Computed values

| Compound | Space group | Functional | Offset of the lowest direct bandgap above the fundamental bandgap in one-shot GW before excitonic corrections [eV] |
|---|---|---|---|
| orthorhombic Mg<sub>2</sub>GaSbN<sub>4</sub> | Pmn2<sub>1</sub> | G₀W₀@r2SCAN | 0.00 |
| La2MgSnO6 | P21/c | G₀W₀@r2SCAN | 0.25 |
| Na3SbO4 | P2/c | G₀W₀@r2SCAN | 0.00 |
| orthorhombic C<sub>6</sub>H<sub>7</sub>O<sub>2</sub>N<sub>3</sub> | P2<sub>1</sub>2<sub>1</sub>2<sub>1</sub> | G₀W₀@r2SCAN | 0.37 |
| orthorhombic MgAl<sub>2</sub>GeN<sub>4</sub> | Pmn2<sub>1</sub> | G₀W₀@r2SCAN | 0.00 |
| Hg2Cd2ZnSe5 | C2 | G₀W₀@r2SCAN | 0.00 |
| tetragonal Li<sub>6</sub>Si<sub>2</sub>O<sub>7</sub> | P-42<sub>1</sub>m | G₀W₀@r2SCAN | 0.20 |
| CaTi2SnO6 | Pmc21 | G₀W₀@r2SCAN | 0.14 |